DFT results

Formula & Space group & Case & Method & Remark & Result \\
\hline
reaction IrCp(CO)2* + H* → Ir(CO)2* + CpH* on Ir(100) & - & - & harmonic transition-state theory on rev-vdW-DF2 & this method missed its lab check on barriers; the path may rise further; only an estimate, as no saddle converged & lg(k_rev/s⁻¹) at 300 °C, site-normalised, unit coverages 3.7 \\
product complex of the gas-phase reaction Hf(CH3O)(MeCp)2(CH3) + Si(NH2)4 → Hf(CH3O)(MeCp)(CH3)(NH2) + Si(NH2)3(cyclo[C(CH3)CHCHCHCH]) & - & singlet; second reactant: a molecular model of an amino group; surface modeled: silicon nitride & ωB97M-V//ωB97X-D3(BJ) & not checked against measurements & enthalpy at 298 K with respect to the infinitely separated reactants 55.1 kJ/mol \\
bare (10-10) face of AlN & - & C atom (in C4H10Al; bonded to 2 H, C and Al, and to Al of the surface) of reacted AlEt3 (split into C4H10Al (on Al and N) and C2H5 (on Al)), adsorbate coverage of 1.08 per nm² & HSE06 ΔSCF on r2SCAN+rVV10 geometries & not checked against measurements; other products may be lower & C 1s binding energy minus that of C with bonds to 2 H, C and Al in triethylaluminium vapour -0.21 eV \\
amorphous Ga-Zn-O with Ga:Zn = 1:2 & - & Zn atom (bonded to 4 O; 2.46 Å from the defect) at an O vacancy holding one H (charge -1; as H on metal; the missing O was bonded to 1 Ga and 2 Zn; nearest metals Zn at 1.5 Å, Ga at 1.6 Å, Zn at 1.9 Å, Ga at 3.2 Å and Zn at 3.2 Å) & r2SCAN & not checked against measurements; a learned potential made the glass; metals trap two of the electrons, and in HSE06 such forms are almost never as stable as charge +1; without the cell's charged background, about 0.2 eV higher per unit of positive charge; with the core hole its sign may differ & initial-state contribution to the Zn 1s binding energy shift from the average over Zn atoms in the defect-free film -0.10 eV; Zn 1s binding energy shift in the initial-state approximation, relative to the same atom without the defect -0.15 eV \\
the reaction Ni(acac)2* → Ni(acac)* + acac* on Ni/Si-terminated NiSi(010) (axes b < a < c) & - & acac: acetylacetonate & harmonic transition-state theory on optB88-vdW//rev-vdW-DF2 & the same calculation in rev-vdW-DF2 missed its lab check on barriers; the surface itself rearranges; the barrier may be far too high, as the path may not begin at the reactant's lowest pose & log10 k_fwd (s⁻¹) at 200 °C 8.9; log10 k_fwd (s⁻¹) at 300 °C 9.9; log10 k_fwd (s⁻¹) at 400 °C 10.5; lg(k_rev/s⁻¹) at 300 °C, site-normalised, unit coverages 1.5; log10 of the reactive uptake coefficient per gas-surface collision at T = 300 °C 0.0 \\
periclase (magnesia) & - & F-on-O substitution next to a B-on-Mg substitution, charge +1, spin 1/2, about Cs symmetry, nucleus: F with 5 Mg at 2.00 to 2.20 Å, part of the defect, 2.75 Å from the atom with the most spin & PBEsol on HSE06 geometries & - & site spin magnetisation (Voronoi-cell integration) 0.047 electrons \\
V_O with 2 added F near the a-ZrO₂/a-Al₂O₃ interface & - & depth in a-Al₂O₃ = 0.1 Å, relative to interface 1 & HSE06 & one site in one model; the glass itself may hold the carrier; a nearby site is lower; a lower state of another sort isn't counted; includes a wider rearrangement of the stack; involves a charge at which the stack's own anions bond to each other; its depth differs with its charge; this method missed its lab check & E_t − E_v (+2/0), a-ZrO₂ 0.89 eV \\
dimerized Si(100) slab (2×1 reconstruction, one terminal H per dimer atom) & - & band of the C-C stretch of CH2 bonded to C and Si (mixed with the rock of CH3 bonded to C; wag of CH2 bonded to C and Si; the higher in wavenumber of 2 such; one mode per cell) at the reacting site after the step Si-H* + Si(nPr)Cl3 → Si-Si(nPr)Cl2* + HCl, 1.2 nm² per periodic cell & rev-vdW-DF2 & the product may have lower forms & average bond length for the stretching mode 1.536 angstrom \\
amorphous In-Ga-O with In:Ga = 1:5 & - & O atom (neighbours Ga at 1.86 Å (which has 4 O), Ga at 1.90 Å (5 O), Ga at 1.90 Å (5 O)), melt-quench model no. 6, without defects, 1 eV smearing, energy calibration from the experimental ZnO peak position & LAK with a full core hole on r2SCAN geometries & such values missed their lab check; a learned potential made the glass & O K-edge XANES onset energy at σ = 0.25 Mb 533.16 eV; E_centroid (O K-edge XAS, 528–548 eV) 538.89 eV; E_peak of the O K-edge absorption (single peak) 536.7 eV \\
the aqueous cleavage of the Si-O bond of Si(OH)2-O in the ring Si(OH)2O(SiH2O) (a cluster model of strained SiO2) by water (helped by NH3) & - & 3 further explicit waters, etchant at 1 mol/L, associative path & r2SCAN-D4/SMD//B3LYP-D4 & this method missed its lab check & reactant-complex free energy at 25 °C, referenced to the free reactants -5.4 kJ/mol; activation free energy ΔG‡ from the isolated reactants to TS1 at 25 °C (H transfer with formation of the Si-O bond) 15.3 kJ/mol; ΔG(INT) vs. separated reactants (adduct, 25 °C) -33.2 kJ/mol; Gibbs energy of the Si–O cleavage transition state (TS2) at 25 °C measured from the reactants at infinite separation -27.7 kJ/mol; G_rel of the product complex (25 °C, reference: infinitely separated reactants) -96.0 kJ/mol \\
polar orthorhombic (Pca21) HfO2 with Y on 6.25% of the cation sites and compensating vacancies on 1.56% of the O sites & - & clamped to the polar phase's (001) plane at +3% biaxial strain, in its own lowest orientation, one quasi-random Hf30Y2O63 cell & LDA & not checked against measurements & relative energy with respect to the ferroelectric Pca2_1 film -25.1 meV per formula unit \\
zinc-blende SiGe & F-43m, cubic & Ga-on-Si substitution next to a Ga-on-Si substitution, an ordered alloy, charge -1, spin 1/2, about C2v symmetry, nucleus: Si with 4 Ge at 2.40 Å, 9.92 Å from the atom with the most spin, mean of 2 alike & HSE06 & the cell is far too small for this state & site spin magnetisation (Voronoi-cell integration) 0.012 electrons; PAW-sphere p spin population of the atom 0.005 electrons; atomic d spin population ρ_d (PAW sphere) 0.001 electrons \\
Rh(100) with adsorbed CO & - & - & rev-vdW-DF2 & this method missed its lab check & E_ads (negative if bound) -2.12 eV; formation energy referenced to gas-phase CH₄, H₂O and H₂ 0.63 eV \\
amorphous In-Ga oxide (In:Ga = 3:1) & - & O atom (bonded to 1 In and 2 Ga; 3.30 Å from the defect) at interstitial H (charge +1; as a hydroxyl; nearest metals Ga at 2.2 Å, In at 2.6 Å, In at 2.6 Å, In at 2.7 Å and In at 2.7 Å) & r2SCAN & not checked against measurements; a learned potential made the glass; without the cell's charged background, about 0.2 eV higher per unit of positive charge; with the core hole its sign may differ & initial-state contribution to the O 1s binding energy shift from the average over O atoms in the defect-free film -0.08 eV; O 1s binding energy shift in the initial-state approximation, relative to the same atom without the defect 0.20 eV \\
beta-Si₃N₄ (10-10) (clean surface) & - & surface Si atom (bonded to 3 N, and to Cl of the adsorbate; 0.3 Å above the adsorbate-free surface's top heavy atom) beside intact adsorbed SiMe3Cl, adsorbate coverage of 0.76 per nm² & r2SCAN on r2SCAN+rVV10 geometries & at best metastable, as a reacted form is lower & initial-state Bader charge of Si (no core hole) 3.04 e; net Bader charge of the core-ionized silicon atom, core-hole charge included 2.89 e \\
hydrogen interstitial defect in a-In-Ti-O, In/Ti = 5/1 & - & charge -1, hydroxyl O bonded to In at 2.21, 2.21 and 2.25 Å, next O at 1.56 Å from H & r2SCAN & a learned potential made the glass; this method's wavenumbers just missed their lab check & ω(O-H), harmonic stretch 2570 cm⁻¹; r(O–H) 1.027 angstrom; Bader net charge on hydrogen 0.62 e \\